crystal; space group; system; functional; remark; electron effective mass [electron masses]
monoclinic Ge1 Li1 O5 Ta1; C2/c, No. 15; -; GGA-PBEsol; -; 1.04
monoclinic ordered Ge1.5Si1.5N4; Pm, No. 6; -; GGA-PBE; -; 0.37
monoclinic ordered Ge0.25Si0.75O2; C2, No. 5; -2.4% biaxial strain parallel to (001); SCAN; -; 0.58
trigonal ordered AlAs0.5Sb0.5; P3m1, No. 156; uniaxial strain ε = +1% along [0001]; r²SCAN; -; 0.12
CuNbO3; R3c; -; GGA-PBEsol; -; 0.68
hexagonal As2 Ca4 Se1; P-6m2, No. 187; -; r²SCAN; -; 0.26
trigonal Ca1 H2 O2; P-3m1, No. 164; -; PBE+D3(BJ); -; 0.48
triclinic ordered In0.6Ga0.2Al0.2Sb; P1, No. 1; P1-type order, 47% pairs of dissimilar atoms; mBJ; -; 0.03
gallium(II) sulfide (GaS); -; 2D sheet, under an in-plane biaxial strain of +3%; GGA-PBE; -; 0.20
monoclinic Al1 In1 N6 Sc4; Pm, No. 6; -; r²SCAN; doubtful; 0.42
monoclinic Ge1 Sc2 Se2 Te2; C2, No. 5; -; GGA-PBEsol; doubtful: the gap is so narrow that the bands may be inverted; 0.48
monoclinic ordered ZnS0.25Se0.5Te0.25; Pm, No. 6; -; GGA-PBE; -; 0.11
monoclinic ordered CsSn0.5Ge0.5Cl3; Pm, No. 6; -; GGA-PBEsol; -; 1.54
tetragonal Ge1 Hf1 O8 Si2; I-4m2, No. 119; -2% biaxial strain parallel to (001); LAK; -; 0.42
triclinic ordered Hf0.75Zr0.25O2; P1, No. 1; shear strain of +4.5% between the [010] and [001] directions; r²SCAN; -; 1.52
orthorhombic ordered In0.5Ga0.5S0.5Te0.5; Pmn21, No. 31; uniaxial strain ε = -3% along [100]; GGA-PBEsol; doubtful; 0.28
orthorhombic Al1 B7 N8; Imm2, No. 44; -; LDA; doubtful; 0.76
tetragonal F7 Ge1 Tl3; P4/mbm, No. 127; -1.6% biaxial strain parallel to (001); GGA-PBEsol; -; 0.51
orthorhombic In1 N3 Sc1 Y1; Imm2, No. 44; -; SCAN; -; 0.43
LiCuS; P63/mmc; +1% biaxial strain in the (0001) plane; GGA-PBE; -; 0.15
tetragonal Bi2 Cl2 O1 Se1; P-4m2, No. 115; -; PW91; -; 0.29
monoclinic HfO2; P21/c; -; GGA-PBEsol; -; 1.25
GeSi4C5; I-4; -3% uniaxial strain along [110]; GGA-PBEsol; -; 0.31
monoclinic C1 O4 Si1; P21, No. 4; -; GGA-PBE; -; 1.05